DFT results

Hg2CdZnTe4 [I-4] | DD-RSH-CAM | calculated smallest direct gap 0.887 eV
elpasolite Rb2NaInF6 | DFT-HSE06 | calculated band gap 7.69 eV
Ir2CuZn4 [Cmmm] | WC | density of states within about 0.2 eV of the Fermi level 0.251 states/eV per atom
Ge4S2SeTe [P4mm] | DFT (LDA) | lowest optical phonon at the zone centre (negative if imaginary) -90.57 cm⁻¹